Computed values

We ran r²SCAN on LuSbO4 (P21/c) (spin polarisation off) and found that its D_calc is 8.22 g/cm^3 and its crystal binding energy relative to isolated atoms is 5.64 eV/atom.